Computed values

With DFT-r2SCAN, we obtain for a tetragonal LaYTi<sub>2</sub>O<sub>5</sub>S<sub>2</sub>(100) slab (space group #107) an E<sub>surf</sub> of 1.02 J m-2.
Calculations on the (02-21) surface of K2Ba6Cd7Sn9Ge30 (space group R3) with r2SCAN+rVV10 (remark: perhaps lowered by a distortion) yield an E<sub>surf</sub> of 0.78 J m-2.
Calculations on the (11-21) surface of Se9S (space group P3121) with r2SCAN+rVV10 (remark: may be polar) yield an E<sub>surf</sub> of 0.24 J m-2.
Calculations on a rhombohedral MgNi(BO<sub>3</sub>)<sub>2</sub>(10-11) slab (space group #148) (without spin polarization) with r2SCAN+U yield an E<sub>surf</sub> of 1.86 J m-2.